Calculated properties

1. rhombohedral Ag3BrSe3Te [R3m, No. 160]: PET-OMAD-S (machine-learned potential) atomic volume 27 Å³/atom